Simulation summary

compound  space group  case  functional  remark  ΔE vs. Pc order [meV atom⁻¹]
TaNbP2  P1  ordered Cm structure  DFT-PBE  doubtful: it includes the strain energy of another functional's geometry  -0.105